Q: What does LDA+SOC give for Al3AsN2 (space group P3m1)?
A: The electronic density of states near the Fermi level (within about 0.2 eV) is 0.180 states/eV per atom.

Task: estimate the PET-OMat-S (machine-learned potential) result for Mo5N6Ta (space group Cm).
Answer: softest optical mode frequency at q = 0 (negative if unstable) 99.36 cm^-1